{"compound": "monoclinic Mg₂ZnS₃", "space_group": "Cc, monoclinic", "method": "r2SCAN+rVV10, at 300 K with vibrations", "V(300 K) from r2SCAN with phonon contributions [Å^3/atom]": 21.59}
{"compound": "monoclinic La₂Al₂Sn₃", "space_group": "C2/m, monoclinic", "method": "r2SCAN, at 300 K with vibrations", "V(300 K) from r2SCAN with phonon contributions [Å^3/atom]": 28.39}
{"compound": "cubic Ta₆Cu₈Be₁₅", "space_group": "Fm-3m, cubic", "method": "r2SCAN, at 300 K with vibrations", "V(300 K) from r2SCAN with phonon contributions [Å^3/atom]": 10.87}
{"compound": "Sr6Y2Al4O15", "space_group": "C2", "method": "r2SCAN, at 300 K with vibrations", "V(300 K) from r2SCAN with phonon contributions [Å^3/atom]": 14.55}